Relaxed structures from a DFT study of Sb on Si's site next to a vacancy of Si in Si (Fd-3m)

They can include metastable forms and reference structures, such as a clean host or a free molecule. Learned potentials proposed many of the starting structures, and made any amorphous part.

A periodic cell (SbSi254, charge +1), relaxed in r2SCAN:
255
Lattice="-10.8885 10.8885 10.8885 10.8885 -10.8885 10.8885 10.8885 10.8885 -10.8885" pbc="T T T"
Si 10.884 10.89 -10.885
Si 9.524 9.527 -9.527
Si 10.888 8.168 -8.168
Si 9.531 6.809 -6.805
Si 6.804 9.527 -6.806
Si 9.521 12.253 -6.81
Si 5.445 5.446 -5.442
Si 10.89 5.445 -5.446
Si 8.166 8.165 -5.445
Si 4.087 4.086 -4.077
Si 9.532 4.088 -4.079
Si 6.807 6.807 -4.081
Si 12.253 6.807 -4.087
Si 4.082 9.526 -4.083
Si 9.528 9.53 -4.087
Si 6.801 12.251 -4.088
Si 5.445 2.729 -2.71
Si 10.891 2.725 -2.72
Si 2.722 5.447 -2.719
Si 8.169 5.447 -2.72
Si 13.61 5.439 -2.734
Si 5.444 8.167 -2.722
Si 10.893 8.164 -2.725
Si 2.721 10.888 -2.723
Si 8.164 10.886 -2.728
Si 5.446 13.613 -2.725
Si 2.719 16.322 -2.705
Si 4.084 1.364 -1.354
Si 9.537 1.365 -1.351
Si 14.972 1.361 -1.362
Si 20.414 1.361 -1.36
Si 1.361 4.084 -1.36
Si 6.809 4.09 -1.354
Si 12.254 4.088 -1.361
Si 4.084 6.807 -1.36
Si 9.533 6.81 -1.359
Si 1.36 9.527 -1.362
Si 6.805 9.528 -1.362
Si 9.523 12.25 -1.37
Si 4.08 12.251 -1.364
Si 1.356 14.961 -1.351
Si 4.082 17.691 -1.353
Si 1.357 20.414 -1.354
Si 5.445 0.002 0.005
Si 10.893 -0.001 0.005
Si 16.331 -0.001 -0.001
Si 2.72 2.726 0.003
Si 8.169 2.726 0.002
Si 13.609 2.72 -0.002
Si 19.049 2.722 -0.002
Si 5.444 5.448 0.003
Si 16.32 5.438 -0.011
Si 10.896 5.452 -0.001
Si 13.622 8.147 -0.031
Si 2.722 8.168 -0.001
Si 8.166 8.167 0
Si 0.001 10.889 -0.002
Si 5.445 10.89 -0.003
Si 10.884 10.875 -0.014
Si 2.722 13.606 0.005
Si 8.169 13.606 0
Si 2.72 19.053 0.005
Si 4.082 -1.361 1.363
Si 9.529 -1.362 1.363
Si 1.352 1.369 1.36
Si 6.808 1.363 1.363
Si 12.252 1.361 1.364
Si 17.691 1.36 1.36
Si 4.083 4.085 1.362
Si 9.532 4.088 1.363
Si 14.969 4.08 1.36
Si 1.361 6.807 1.36
Si 6.805 6.807 1.363
Si 12.266 6.824 1.362
Si -1.359 9.53 1.36
Si 4.083 9.528 1.359
Si 9.527 9.525 1.363
Si 1.36 12.246 1.364
Si 6.805 12.248 1.36
Si 4.083 14.969 1.363
Si 1.358 17.691 1.363
Si 10.89 -2.723 2.721
Si 16.33 -2.723 2.722
Si 2.717 0.004 2.722
Si 8.167 0 2.721
Si 13.612 -0.001 2.722
Si 19.051 0 2.721
Si -0.013 2.734 2.723
Si 5.442 2.721 2.721
Si 10.886 2.721 2.721
Si 16.327 2.718 2.72
Si 2.722 5.447 2.721
Si 8.16 5.438 2.722
Si 13.598 5.434 2.716
Si 10.874 8.149 2.725
Si 0.003 8.171 2.72
Si 5.445 8.168 2.722
Si -2.713 10.9 2.717
Si 2.722 10.886 2.722
Si 8.165 10.886 2.722
Si 0.001 13.612 2.721
Si 5.445 13.608 2.721
Si -2.716 16.338 2.722
Si 2.722 16.331 2.721
Si 14.972 -4.083 4.085
Si 1.359 -1.359 4.08
Si 6.806 -1.362 4.08
Si 12.252 -1.363 4.081
Si 4.08 1.362 4.08
Si 9.526 1.36 4.083
Si 14.97 1.359 4.085
Si 1.356 4.088 4.079
Si 6.801 4.079 4.083
Si 12.242 4.079 4.088
Si 17.682 4.089 4.076
Si -1.367 6.816 4.076
Si 4.082 6.806 4.083
Si 9.515 6.793 4.087
Si 14.924 6.811 4.09
Si 1.362 9.528 4.085
Si 6.804 9.526 4.085
Si 12.206 9.475 4.134
Si -4.089 9.574 4.09
Si 4.084 12.246 4.081
Si 9.527 12.244 4.083
Si -1.358 12.256 4.088
Si -4.071 14.983 4.087
Si 1.361 14.972 4.083
Si 10.889 -5.446 5.444
Si 2.722 -2.722 5.438
Si 8.169 -2.724 5.438
Si 13.61 -2.723 5.445
Si -0.003 0.002 5.439
Si 5.443 -0.001 5.438
Si 10.891 0 5.439
Si 16.331 -0.002 5.444
Si -2.726 2.726 5.442
Si 2.719 2.724 5.44
Si 8.164 2.72 5.443
Si 13.607 2.719 5.444
Si -5.439 5.448 5.447
Si -0.004 5.447 5.442
Si 5.445 5.444 5.443
Si 10.883 5.44 5.449
Si -2.727 8.161 5.447
Si 2.723 8.167 5.444
Si 8.164 8.165 5.446
Si 0.002 10.891 5.445
Si 5.444 10.888 5.445
Si -2.719 13.615 5.449
Si 2.721 13.607 5.439
Si 13.591 8.152 5.49
Si -5.431 10.907 5.49
Si 6.808 -4.087 6.795
Si 12.25 -4.085 6.805
Si 4.083 -1.362 6.796
Si 9.532 -1.364 6.796
Si 1.358 1.363 6.797
Si 6.803 1.357 6.801
Si 12.246 1.359 6.807
Si -1.366 4.087 6.801
Si 4.08 4.081 6.802
Si 9.522 4.078 6.809
Si 14.961 4.086 6.805
Si -4.091 6.812 6.809
Si 1.358 6.808 6.801
Si 6.803 6.803 6.808
Si 12.235 6.785 6.835
Si -6.808 9.53 6.82
Si -1.365 9.538 6.805
Si 4.083 9.527 6.806
Si 9.524 9.523 6.811
Si 6.806 12.248 6.805
Si -4.064 12.263 6.835
Si 1.363 12.252 6.807
Si 4.085 14.966 6.796
Si 10.885 -8.164 8.171
Si 8.165 -5.444 8.163
Si 5.447 -2.726 8.151
Si 10.889 -2.721 8.163
Si 2.721 0 8.155
Si 8.171 -0.001 8.154
Si 0 2.721 8.162
Si 5.445 2.716 8.164
Si 10.885 2.718 8.169
Si -2.723 5.444 8.168
Si 2.723 5.446 8.161
Si 8.163 5.44 8.169
Si -5.447 8.168 8.178
Si -0.004 8.163 8.164
Si 5.443 8.166 8.167
Si 10.88 8.165 8.178
Si -8.169 10.891 8.18
Si -2.712 10.89 8.184
Si 2.722 10.888 8.166
Si 8.163 10.888 8.169
Si 5.442 13.61 8.163
Si 6.805 -6.806 9.522
Si 4.088 -4.084 9.511
Si 9.528 -4.084 9.522
Si 1.377 -1.36 9.526
Si 6.805 -1.367 9.51
Si 4.081 1.344 9.526
Si 9.521 1.356 9.528
Si -4.084 4.083 9.528
Si 1.36 4.087 9.518
Si 6.799 4.077 9.529
Si -1.362 6.805 9.528
Si 4.082 6.805 9.526
Si 9.52 6.801 9.534
Si -4.081 9.528 9.535
Si 1.358 9.53 9.525
Si 6.803 9.526 9.529
Si 10.887 -5.44 10.887
Si 8.172 -2.71 10.878
Si 5.463 -0.013 10.857
Si 2.734 2.726 10.875
Si 8.158 2.713 10.888
Si -5.443 5.441 10.893
Si 0.004 5.44 10.888
Si 5.443 5.443 10.888
Si 10.884 5.44 10.89
Si -2.72 8.164 10.893
Si 2.72 8.165 10.885
Si 8.162 8.166 10.892
Si 9.511 -6.789 12.24
Si 6.769 -4.048 12.214
Si 1.361 1.36 12.2
Si -1.345 4.066 12.246
Si 1.362 6.805 12.249
Si 4.082 9.527 12.247
Si 6.785 1.343 12.251
Si 4.085 4.083 12.252
Si 9.522 4.078 12.251
Si -4.077 6.798 12.251
Si 6.803 6.804 12.251
Sb 3.028 -0.306 13.406
Si 8.144 -5.423 13.615
Si 0.023 2.698 13.62
Si 5.46 2.735 13.614
Si -2.711 5.432 13.611
Si 2.724 5.445 13.61
Si -5.442 8.163 13.61
Si 5.481 -2.759 13.698
Si 4.134 1.404 15.022
Si -4.08 4.079 14.968
Si 1.366 4.083 14.971
Si -6.805 6.804 14.968
Si -1.357 6.802 14.968
Si -0.006 0.007 16.346
Si -2.721 2.721 16.333
Si 2.714 2.728 16.347
Si -5.443 5.441 16.326
Si 1.361 1.36 17.704
Si -1.361 4.082 17.693

A periodic cell (SbSi254, charge +1), relaxed in r2SCAN:
255
Lattice="-10.8885 10.8885 10.8885 10.8885 -10.8885 10.8885 10.8885 10.8885 -10.8885" pbc="T T T"
Si 9.528 9.529 -9.527
Si 8.174 10.888 -8.159
Si 6.805 9.528 -6.807
Si 8.163 8.162 -5.451
Si 13.607 8.163 -5.447
Si 5.446 10.888 -5.444
Si 5.446 16.317 -5.429
Si 4.081 4.086 -4.081
Si 6.805 6.791 -4.098
Si 12.247 6.803 -4.086
Si 4.085 9.526 -4.084
Si 9.522 9.525 -4.088
Si 6.806 12.249 -4.082
Si 4.084 14.961 -4.073
Si 5.443 2.722 -2.723
Si 16.331 2.722 -2.723
Si 2.719 5.45 -2.72
Si 8.164 5.439 -2.728
Si 13.609 5.438 -2.731
Si 5.444 8.158 -2.731
Si 10.88 8.164 -2.732
Si 2.726 10.887 -2.721
Si 8.166 10.887 -2.723
Si 5.446 13.604 -2.716
Si 2.728 16.334 -2.719
Si 4.08 1.365 -1.362
Si 6.804 4.082 -1.363
Si 12.247 4.082 -1.363
Si 17.689 4.083 -1.357
Si 4.084 6.806 -1.361
Si 9.525 6.802 -1.364
Si 14.965 6.799 -1.36
Si 1.366 9.528 -1.359
Si 6.805 9.523 -1.366
Si 12.241 9.519 -1.361
Si 4.085 12.245 -1.357
Si 9.526 12.245 -1.357
Si 1.371 14.976 -1.36
Si 0 0.001 0
Si 16.33 0.001 0.003
Si 2.715 2.73 0
Si 8.158 2.714 -0.003
Si 13.609 2.72 -0.004
Si 5.444 5.443 -0.002
Si 10.87 5.426 -0.002
Si 16.329 5.443 0.004
Si 13.537 8.094 -0.018
Si 2.724 8.165 0.001
Si 8.164 8.165 -0.004
Si 0.004 10.892 -0.003
Si 5.445 10.886 0.002
Si 10.886 10.884 0.004
Si 2.726 13.61 0.002
Si 0.005 16.338 -0.006
Si 4.082 -1.362 1.36
Si 14.97 -1.36 1.362
Si 1.362 1.361 1.36
Si 6.8 1.356 1.359
Si 12.25 1.36 1.358
Si 17.698 1.361 1.364
Si -1.358 4.08 1.363
Si 4.082 4.084 1.359
Si 9.515 4.071 1.36
Si 14.97 4.078 1.362
Si 1.362 6.805 1.362
Si 6.804 6.806 1.358
Si 12.216 6.772 1.381
Si -1.351 9.528 1.362
Si 4.084 9.526 1.362
Si 9.521 9.526 1.362
Si 1.365 12.248 1.36
Si 6.805 12.254 1.365
Si -1.353 14.979 1.36
Si 4.085 14.973 1.362
Si 1.363 17.696 1.362
Si 5.442 -2.722 2.72
Si 10.885 -2.721 2.724
Si 16.331 -2.721 2.722
Si 2.721 -0.002 2.72
Si 8.165 -0.002 2.719
Si 13.611 0.002 2.722
Si 0.006 2.719 2.725
Si 5.442 2.721 2.719
Si 10.888 2.719 2.716
Si 16.336 2.72 2.723
Si -2.714 5.438 2.724
Si 2.724 5.441 2.724
Si 8.163 5.444 2.717
Si 13.604 5.428 2.728
Si 0.005 8.162 2.726
Si 5.446 8.166 2.722
Si 10.871 8.16 2.728
Si 2.724 10.887 2.723
Si 8.164 10.892 2.723
Si -0.006 13.604 2.713
Si 5.444 13.619 2.73
Si 2.72 16.33 2.721
Si -0.003 19.052 2.721
Si -1.392 12.247 4.049
Si 4.082 -4.083 4.083
Si 9.524 -4.08 4.088
Si 14.97 -4.082 4.083
Si 1.361 -1.363 4.083
Si 6.803 -1.36 4.079
Si 12.251 -1.362 4.081
Si -1.348 1.362 4.096
Si 4.084 1.359 4.079
Si 9.531 1.359 4.074
Si 14.975 1.36 4.082
Si -4.081 4.082 4.085
Si 1.364 4.079 4.088
Si 6.804 4.086 4.075
Si 12.245 4.073 4.087
Si -1.358 6.803 4.085
Si 4.082 6.806 4.082
Si 9.517 6.801 4.087
Si 14.951 6.776 4.112
Si -4.084 9.522 4.087
Si 1.362 9.526 4.084
Si 6.804 9.531 4.082
Si 12.216 9.507 4.115
Si 4.084 12.249 4.082
Si 1.357 14.968 4.079
Si -1.365 17.689 4.079
Si 10.884 -5.44 5.449
Si 13.608 -2.721 5.447
Si 5.447 0.003 5.441
Si 10.893 0.006 5.439
Si -2.717 2.72 5.448
Si 8.178 2.734 5.426
Si 13.616 2.719 5.443
Si 0.005 5.44 5.449
Si 5.451 5.448 5.441
Si 10.89 5.446 5.442
Si -2.714 8.165 5.449
Si 2.724 8.164 5.447
Si 8.163 8.172 5.444
Si -0.019 10.883 5.424
Si 5.444 10.89 5.444
Si -2.733 13.6 5.432
Si 2.719 13.608 5.438
Si -0.005 16.328 5.439
Si 5.439 -5.424 5.464
Si 8.16 -2.713 5.451
Si 0.019 -0.006 5.463
Si 2.731 2.715 5.451
Si 13.604 8.161 5.46
Si 10.87 10.89 5.461
Si 9.522 -6.797 6.81
Si 12.245 -4.08 6.808
Si 6.803 -4.05 6.838
Si 4.084 -1.361 6.798
Si 9.536 -1.36 6.798
Si 1.392 1.359 6.836
Si 6.821 1.375 6.777
Si 12.259 1.36 6.801
Si -1.354 4.079 6.81
Si 4.084 4.09 6.799
Si 9.532 4.088 6.801
Si -4.081 6.804 6.805
Si 1.364 6.801 6.809
Si 6.804 6.814 6.802
Si 12.245 6.801 6.814
Si -6.807 9.526 6.81
Si -1.358 9.526 6.808
Si 4.082 9.529 6.805
Si 9.515 9.528 6.817
Si -4.088 12.245 6.804
Si 1.348 12.25 6.791
Si 6.804 12.251 6.806
Si -1.366 14.966 6.796
Si 4.081 14.968 6.802
Si 10.885 -8.161 8.168
Si 8.156 -5.433 8.177
Si 5.427 -2.661 8.22
Si 10.883 -2.713 8.173
Si 2.779 -0.019 8.217
Si 8.184 0.037 8.151
Si 0.01 2.711 8.177
Si 5.482 2.737 8.153
Si 10.909 2.735 8.154
Si -2.717 5.44 8.168
Si 2.731 5.438 8.174
Si 8.178 5.464 8.154
Si -5.441 8.166 8.168
Si 0.005 8.163 8.169
Si 5.442 8.17 8.167
Si 10.889 8.172 8.169
Si -8.167 10.892 8.167
Si -2.722 10.887 8.166
Si 2.714 10.888 8.158
Si 8.159 10.891 8.174
Si -0.005 13.608 8.16
Si 9.527 -9.527 9.528
Si 12.237 -6.793 9.526
Si 9.498 -4.052 9.529
Si 6.812 -1.244 9.53
Si 4.192 1.367 9.527
Si 9.558 1.377 9.512
Si -4.083 4.082 9.528
Si 1.391 4.054 9.529
Si 6.822 4.112 9.513
Si -6.802 6.807 9.528
Si -1.348 6.793 9.526
Si 4.084 6.809 9.53
Si 9.531 6.814 9.529
Si -9.526 9.531 9.528
Si -4.079 9.524 9.527
Si 1.361 9.528 9.527
Si 6.8 9.529 9.532
Si -1.362 12.249 9.526
Si 4.079 12.25 9.523
Si 8.167 -8.166 10.89
Si 10.871 -5.426 10.894
Si 8.12 -2.666 10.907
Si -2.723 2.723 10.89
Si 2.776 2.675 10.909
Si 8.184 2.738 10.852
Si -5.443 5.444 10.889
Si 0.018 5.427 10.894
Si 5.447 5.448 10.885
Si -8.166 8.167 10.886
Si -2.715 8.159 10.889
Si 2.721 8.168 10.89
Si 8.166 8.17 10.89
Si -5.447 10.886 10.887
Si -0.001 10.888 10.887
Sb 4.271 -1.165 12.052
Si 6.803 1.354 12.12
Si -4.084 6.807 12.249
Si 6.803 6.809 12.249
Si -1.36 9.526 12.248
Si 6.805 -4.089 12.255
Si 1.352 1.36 12.257
Si -1.366 4.088 12.252
Si 4.084 4.092 12.25
Si 1.361 6.806 12.251
Si 8.115 -0.016 13.55
Si 5.428 2.667 13.547
Si -0.008 2.731 13.612
Si 2.718 5.448 13.614
Si 8.159 5.437 13.601
Si -2.726 5.451 13.614
Si 5.462 -2.79 13.678
Si 2.649 0.018 13.682
Si 6.802 4.05 14.937
Si -1.363 1.363 14.974
Si 4.077 1.36 14.975
Si -4.083 4.097 14.985
Si 1.359 4.086 14.973
Si 5.44 -0.004 16.332
Si -2.725 2.728 16.337
Si 2.721 2.73 16.337
Si 5.439 5.424 16.311
Si 1.359 1.363 17.694

A periodic cell (SbSi254, charge +1), relaxed in r2SCAN:
255
Lattice="-10.8885 10.8885 10.8885 10.8885 -10.8885 10.8885 10.8885 10.8885 -10.8885" pbc="T T T"
Si 9.526 9.527 -9.527
Si 10.884 8.165 -8.163
Si 9.526 6.802 -6.798
Si 6.807 9.527 -6.804
Si 12.244 9.525 -6.8
Si 9.523 12.251 -6.807
Si 10.893 5.454 -5.428
Si 8.167 8.163 -5.438
Si 10.882 10.886 -5.44
Si 9.528 4.089 -4.078
Si 6.799 6.8 -4.086
Si 12.252 6.823 -4.057
Si 9.526 9.531 -4.069
Si 6.791 12.256 -4.096
Si 14.968 4.141 -4.026
Si 10.893 2.737 -2.713
Si 16.329 2.735 -2.714
Si 8.16 5.445 -2.722
Si 5.437 8.161 -2.729
Si 10.891 8.172 -2.693
Si 8.144 10.891 -2.732
Si 5.441 13.626 -2.738
Si 13.617 5.535 -2.632
Si 9.525 1.368 -1.364
Si 14.973 1.369 -1.353
Si 6.799 4.078 -1.368
Si 4.08 6.782 -1.384
Si 9.514 6.81 -1.355
Si 1.374 9.523 -1.369
Si 6.789 9.527 -1.366
Si 4.079 12.26 -1.372
Si 9.486 12.265 -1.376
Si 1.368 14.979 -1.362
Si 12.251 4.108 -1.345
Si 10.883 0.002 -0.002
Si 16.333 0.002 0.001
Si 21.771 0.002 -0.002
Si 2.726 2.711 -0.004
Si 8.159 2.721 -0.003
Si 13.607 2.731 0.002
Si 0.025 5.429 -0.008
Si 5.436 5.436 -0.007
Si 10.87 5.451 0.005
Si 2.729 8.155 -0.011
Si 8.145 8.167 -0.001
Si 0.025 10.892 -0.004
Si 5.437 10.895 -0.006
Si 10.829 10.904 -0.016
Si 2.727 13.619 -0.001
Si 8.144 13.621 -0.002
Si 0.015 16.349 -0.002
Si 4.085 -1.358 1.362
Si 9.526 -1.361 1.361
Si 1.358 1.359 1.358
Si 6.803 1.358 1.362
Si 12.245 1.365 1.357
Si 17.695 1.364 1.359
Si 4.081 4.074 1.359
Si 9.514 4.084 1.365
Si 14.966 4.094 1.364
Si 1.373 6.798 1.358
Si 6.789 6.8 1.359
Si 12.202 6.823 1.389
Si -1.332 9.531 1.358
Si 4.08 9.529 1.359
Si 9.499 9.525 1.363
Si 1.374 12.257 1.366
Si 6.789 12.255 1.362
Si -1.335 14.991 1.366
Si 4.081 14.981 1.364
Si 1.368 17.706 1.364
Si 5.446 -2.721 2.726
Si 10.884 -2.725 2.723
Si 2.716 -0.004 2.725
Si 8.165 -0.001 2.723
Si 13.611 0.002 2.712
Si 19.053 0 2.721
Si 0 2.722 2.726
Si 5.435 2.711 2.724
Si 10.883 2.724 2.718
Si 16.329 2.725 2.714
Si -2.706 5.448 2.73
Si 2.727 5.437 2.724
Si 8.138 5.431 2.723
Si 13.587 5.447 2.712
Si 10.814 8.139 2.749
Si 0.022 8.169 2.72
Si 5.437 8.164 2.724
Si -2.66 10.91 2.733
Si 2.729 10.9 2.733
Si 8.145 10.889 2.722
Si 0.02 13.625 2.728
Si 5.437 13.618 2.727
Si -2.725 16.324 2.725
Si 2.725 16.344 2.727
Si 4.084 -4.075 4.092
Si 6.807 -1.363 4.087
Si 12.256 -1.364 4.071
Si 4.077 1.352 4.087
Si 9.527 1.36 4.081
Si 14.968 1.364 4.074
Si 1.364 4.078 4.086
Si 6.79 4.071 4.086
Si 12.239 4.085 4.084
Si -1.344 6.811 4.077
Si 4.081 6.799 4.09
Si 9.474 6.785 4.104
Si 1.373 9.531 4.09
Si 6.789 9.53 4.088
Si 12.202 9.499 4.065
Si -4.057 9.57 4.075
Si 9.514 12.244 4.078
Si -1.322 12.265 4.105
Si 4.08 12.273 4.107
Si 1.371 14.989 4.098
Si 6.799 14.974 4.088
Si 13.614 -2.727 5.433
Si 5.443 -0.005 5.449
Si 10.903 0.002 5.429
Si 16.326 0 5.434
Si -2.727 2.727 5.439
Si 8.167 2.722 5.442
Si 13.61 2.726 5.435
Si 0.007 5.441 5.447
Si 10.875 5.444 5.444
Si -2.706 8.158 5.44
Si 13.587 8.176 5.441
Si 10.87 10.884 5.438
Si -2.718 13.612 5.444
Si 8.16 13.61 5.444
Si 5.441 -5.438 5.454
Si 2.721 -2.716 5.456
Si 8.163 -2.725 5.453
Si 2.721 2.712 5.454
Si 5.44 5.434 5.455
Si 2.727 8.164 5.451
Si 8.139 8.166 5.457
Si 0.025 10.896 5.46
Si 5.436 10.895 5.453
Si 2.727 13.648 5.482
Si 6.796 -4.084 6.818
Si 12.259 -4.098 6.788
Si 4.083 -1.358 6.82
Si 9.554 -1.366 6.786
Si 14.97 -1.364 6.796
Si 1.35 1.358 6.811
Si 6.811 1.357 6.801
Si 12.256 1.362 6.798
Si -1.368 4.089 6.8
Si 4.08 4.068 6.82
Si 9.524 4.081 6.808
Si 14.962 4.104 6.785
Si -4.088 6.82 6.796
Si 1.364 6.803 6.81
Si 6.79 6.802 6.818
Si 12.239 6.804 6.803
Si -1.354 9.54 6.804
Si 4.081 9.53 6.814
Si 9.514 9.524 6.804
Si -4.091 12.247 6.788
Si 1.373 12.264 6.825
Si 6.799 12.257 6.81
Si 13.615 -5.482 8.129
Si 8.217 0.019 8.137
Si 8.17 -5.445 8.165
Si 5.436 -2.718 8.193
Si 10.909 -2.728 8.152
Si 2.706 -0.011 8.182
Si 13.615 0.001 8.158
Si -0.013 2.721 8.167
Si 5.462 2.706 8.183
Si 10.904 2.73 8.158
Si -2.727 5.449 8.162
Si 2.721 5.435 8.176
Si 8.167 5.447 8.167
Si 13.61 5.454 8.162
Si -5.448 8.174 8.163
Si 0 8.163 8.167
Si 5.435 8.165 8.177
Si 10.883 8.17 8.164
Si -2.727 10.893 8.159
Si 2.726 10.893 8.178
Si 8.159 10.891 8.167
Si -5.448 13.602 8.153
Si 6.798 -6.788 9.53
Si 12.262 -6.825 9.512
Si 9.566 -4.105 9.512
Si 6.91 -1.398 9.455
Si 4.053 1.367 9.521
Si 9.559 1.367 9.522
Si -4.097 4.096 9.521
Si 1.35 4.077 9.53
Si 6.811 4.087 9.532
Si -6.808 6.814 9.525
Si -1.365 6.807 9.526
Si 4.077 6.801 9.536
Si 9.528 6.808 9.528
Si -4.082 9.529 9.524
Si 1.358 9.531 9.529
Si 6.803 9.527 9.53
Si -6.804 12.242 9.52
Si 1.352 -1.342 9.583
Si 4.054 -3.924 9.69
Si 8.162 -8.159 10.884
Si 5.426 -5.422 10.892
Si 8.228 -2.733 10.867
Si 2.706 2.706 10.9
Si 8.217 2.752 10.869
Si -0.007 5.441 10.891
Si 5.443 5.439 10.893
Si -5.451 5.454 10.888
Si -8.166 8.177 10.887
Si -2.724 8.167 10.889
Si 2.716 8.163 10.892
Si 8.165 8.166 10.89
Si -5.444 10.887 10.886
Sb 5.347 -0.258 11.147
Si 2.675 -2.517 11.164
Si 9.534 -6.804 12.237
Si 6.831 -4.075 12.207
Si 1.352 1.305 12.23
Si -1.362 4.07 12.246
Si 4.083 4.069 12.246
Si 4.085 9.527 12.247
Si 6.911 1.434 12.287
Si -4.082 6.804 12.25
Si 1.356 6.8 12.252
Si 6.807 6.802 12.251
Si 2.674 -0.275 13.406
Si 0.003 2.693 13.605
Si 5.437 2.696 13.607
Si -2.722 5.438 13.614
Si 2.722 5.433 13.604
Si 5.446 8.163 13.61
Si 5.552 -2.769 13.657
Si 4.054 1.198 14.812
Si 4.047 -4.046 14.934
Si 6.801 -6.797 14.957
Si 1.364 4.057 14.954
Si 6.796 4.07 14.973
Si -1.363 6.798 14.975
Si 4.084 6.797 14.964
Si 2.729 2.632 16.241
Si 5.452 -5.42 16.308
Si 5.426 -0.003 16.31
Si 0.005 5.428 16.323
Si 5.441 5.435 16.327
Si 4.08 4.026 17.636
Si 4.078 -1.364 17.683
Si 1.362 1.345 17.669
Si -1.361 4.078 17.688
Si 2.719 -0.002 19.046
Si 0.004 2.713 19.04
Si 1.357 -1.357 20.412
Si -1.363 1.364 20.409
